Calculations on a neutral vacant P site (Va_{P}) (site 1 of 3) in In3P2As (Pmm2) (24-atom cell, chemical potentials of the pure elements) with r²SCAN yield a defect formation energy of 2.78 eV.
Calculations on a neutral vacant Ti site (Va_{Ti}) in Ti2V8GeSi5 (P1) (32-atom cell, chemical potentials of the pure elements) with PET-OMat-S (machine-learned potential) yield a defect formation energy of 1.91 eV.
Calculations on a neutral vacant Se site (Va_{Se}) (site 1 of 2) in ordered ZnSe0.75Te0.25 (Pmm2) (32-atom cell, chemical potentials of the pure elements) with rVV10 yield a defect formation energy of 2.18 eV.
With vdW-DF2, we obtain for a neutral vacant Y site (Va_{Y}) in lanthanum yttriate (LaYO3) (P-6m2) (30-atom cell, chemical potentials of the pure elements) (remark: doubtful: it includes the strain energy of another functional's geometry) a defect formation energy of 11.58 eV.
Calculations on a neutral Sc-on-Hf antisite (Sc_{Hf}) in ScHf3N2 (P-3m1) (36-atom cell, chemical potentials of the pure elements) with r²SCAN yield a defect formation energy of -0.03 eV.
With HSE06, we obtain for a neutral Ag vacancy in Pt2AgSe4 (P2/m) (28-atom cell, from the pure elements) (remark: doubtful: it includes the strain energy of another functional's geometry) a defect formation energy of 1.11 eV.
Calculations on a neutral vacant Co site (Va_{Co}) (site 2 of 3) in Ru2RhCo3Al6 (Pm) (36-atom cell, chemical potentials of the pure elements) with HSE06 (remark: doubtful: it includes the strain energy of another functional's geometry) yield a defect formation energy of 1.38 eV.
Calculations on a neutral Sb-on-Ir antisite (Sb_{Ir}) (site 3 of 3) in Sr2Ir4SnSb3 (P-4m2) (30-atom cell, chemical potentials of the pure elements) with GGA-PBEsol yield a defect formation energy of 1.52 eV.
With vdW-DF-C09, we obtain for neutral interstitial Se (Se_{i}) in BaAl4Se7 (Pc) (24-atom cell, chemical potentials of the pure elements) (remark: doubtful: it includes the strain energy of another functional's geometry) a defect formation energy of 1.29 eV.
Calculations on neutral interstitial B (B_{i}) in ScZnIn2 (P4/mmm) (32-atom cell, chemical potentials of the pure elements) with PET-OMat-S (machine-learned potential) yield a defect formation energy of 1.43 eV.
With HSE06, we obtain for neutral interstitial O (O_{i}) in VAu (P4/nmm) (32-atom cell, chemical potentials of the pure elements) (remark: doubtful: it includes the strain energy of another functional's geometry) a defect formation energy of 2.10 eV.
Calculations on a neutral Ru interstitial in TaRu3B (Pm-3m) (40-atom cell, from the pure elements) with BLYP (remark: doubtful: it includes the strain energy of another functional's geometry) yield a defect formation energy of 5.16 eV.